Simulation summary

With HSE06+BSE, we obtain for Mg3ZnO4 (space group Cmmm) (+3.6% biaxial strain in the (001) plane) a 589 nm refractive index with excitonic contributions included of 1.938.
With HSE06+BSE, we obtain for BaCa5HfO8 (space group Immm, #71) a 589 nm refractive index with excitonic contributions included of 1.967.
Calculations on BeGa2SiN4 (space group I-42m) with HSE06+BSE yield a 589 nm refractive index with excitonic contributions included of 2.316.
With HSE06+BSE, we obtain for SrAcGaO4 (space group I4mm, #107) (with the lattice vectors of SrAcAlO4) a 589 nm refractive index with excitonic contributions included of 2.139.
With HSE06+BSE, we obtain for CaAl2O4 (space group P6322, #182) a 589 nm refractive index with excitonic contributions included of 1.780. In experiments on CaAl2O4 (P21/c), the refractive index is 1.643 (at 589 nm).
Calculations on B2 CsI (under an applied pressure of 0.5 GPa) with HSE06+BSE yield a 589 nm refractive index with excitonic contributions included of 2.030. Experiment gives CsI (Pm-3m) at ambient pressure a refractive index of 1.788 (Tl-activated).
Calculations on zinc-blende BeS ((111) biaxial strain, ε = -2%) with HSE06+BSE yield a 589 nm refractive index with excitonic contributions included of 2.507.
With HSE06+BSE, we obtain for Sr3Sc2O5S (space group P4/mmm, #123) ((001) biaxial strain, ε = +1.5%) a 589 nm refractive index with excitonic contributions included of 2.272.
With HSE06+BSE, we obtain for Ba2GeO4 (space group I4/mmm, #139) (with the lattice vectors of Ba2SnO4) a 589 nm refractive index with excitonic contributions included of 2.143. In the lab, unstrained Ba2GeO4 (orthorhombic, Pnma) shows a refractive index of 1.83 (at 589 nm, least principal value).
With HSE06+BSE, we obtain for Mg4ZnO5 (space group I4/mmm) a 589 nm refractive index with excitonic contributions included of 1.896.
Calculations on inverse spinel Mg2SnO4 (space group Imma, #74) with HSE06+BSE yield a 589 nm refractive index with excitonic contributions included of 1.920.
With HSE06+BSE, we obtain for GaAl2P3 (space group P3m1) (at 8 GPa) a 589 nm refractive index with excitonic contributions included of 3.188.